compound; space group; functional; result
ordered InSb0.75P0.25; P-43m; Boltzmann equation in r2SCAN+rVV10; "relative coherence contribution to the lattice thermal conductivity at 300 K (BTE, r2SCAN) 1.21 %; κ_ph anisotropy ratio (max/min, 300 K, r2SCAN-BTE) 1.00; lattice thermal conductivity along the least conductive direction at 300 K (BTE, r2SCAN) 10.31 W/m·K; mean phonon Γ/ω at 300 K (r2SCAN BTE) 1.07 %; average κ_lat (r2SCAN+vdW, 300 K) 10.31 W/m·K"
mullite-type YMn2O5; -; Boltzmann equation in r2SCAN; "relative coherence contribution to the lattice thermal conductivity at 300 K (BTE, r2SCAN) 3.57 %; mean phonon Γ/ω at 300 K (r2SCAN BTE) 1.09 %"
In7Te10; R32; Boltzmann equation in r2SCAN+rVV10; "relative coherence contribution to the lattice thermal conductivity at 300 K (BTE, r2SCAN) 15.88 %; κ_ph anisotropy ratio (max/min, 300 K, r2SCAN-BTE) 1.34; lattice thermal conductivity along the least conductive direction at 300 K (BTE, r2SCAN) 0.51 W/m·K; mean phonon Γ/ω at 300 K (r2SCAN BTE) 2.20 %; average κ_lat (r2SCAN+vdW, 300 K) 0.568 W/m·K"
chalcopyrite AgAlSe2; -; Boltzmann equation in r2SCAN+rVV10; "relative coherence contribution to the lattice thermal conductivity at 300 K (BTE, r2SCAN) 18.98 %; κ_ph anisotropy ratio (max/min, 300 K, r2SCAN-BTE) 1.23; lattice thermal conductivity along the least conductive direction at 300 K (BTE, r2SCAN) 0.62 W/m·K; mean phonon Γ/ω at 300 K (r2SCAN BTE) 4.81 %; mean κ_lat at T = 300 K obtained by solving the phonon Boltzmann equation with r2SCAN force constants 0.71 W/m·K; mean phonon thermal conductivity κ_ph at 300 K and 20 nm grain size calculated using r2SCAN with van der Waals corrections 0.532 W/m·K"